Calculated properties

With HISS, we obtain for the (100) surface of GaAl2N3 [I-4m2] (9.4 Å film) (remark: doubtful: it includes the strain energy of another functional's geometry) a surface energy γ of 2.40 J/m^2.
With LDA, we obtain for the (10-10) facet of rhombohedral Sc4IrCu2Al [R-3m] (film 4.0 angstroms in thickness) (remark: doubtful: it includes the strain energy of another functional's geometry) a surface energy γ of 1.90 J/m^2.
With SevenNet-l3i5 (machine-learned potential), we obtain for the (100) facet of tetragonal HfNb4N5 [I4/m] (film 7.0 angstroms in thickness) a surface energy γ of 1.33 J/m^2.
Calculations on the (001) facet of monoclinic Au6Ag2Zn3 [C2/m] (film 10.3 angstroms in thickness) with HSE03 (remark: doubtful: it includes the strain energy of another functional's geometry) yield a surface energy γ of 1.16 J/m^2.
Calculations on the (11-20) facet of trigonal BaSrPd2P2 [P-3m1] (film 6.2 angstroms in thickness) with MACE-MPA-0 (machine-learned potential) yield a surface energy γ of 0.91 J/m^2.
Calculations on the (001) facet of tetragonal Pt2NiCu3 [I41/amd] (film 11.0 angstroms in thickness) with EAM (force field) yield a surface energy γ of 2.55 J/m^2.
Calculations on the (010) facet of orthorhombic Sc3Rh [Pnma] (film 12.6 angstroms in thickness) with HSE12s (remark: doubtful: it includes the strain energy of another functional's geometry) yield a surface energy γ of 1.37 J/m^2.
Calculations on the (001) surface of NaO4I [C2/c] (11.7 Å film) with PBEsol+D3(BJ) (remark: doubtful: it includes the strain energy of another functional's geometry) yield a surface energy γ of 0.38 J/m^2.